{"formula": "4H-silicon carbide", "sg": "P6_3mc, no. 186", "case": "chromium interstitial", "xc": "HSE06 hybrid DFT", "d_min(Cr–C), q = +3 [Å]": 2.04, "d_min(Cr–C), q = +2 [Å]": 2.09, "d_min(Cr–Si), q = +1 [Å]": 2.12, "d_min(Cr–Si), q = 0 [Å]": 2.12}
{"formula": "cubic diamond (carbon)", "case": "chromium interstitial", "xc": "HSE06 hybrid DFT", "d_min(Cr–C), q = +2 [Å]": 1.74, "d_min(Cr–C), q = +1 [Å]": 1.73, "d_min(Cr–C), q = 0 [Å]": 1.72, "d_min(Cr–C), q = -1 [Å]": 1.76}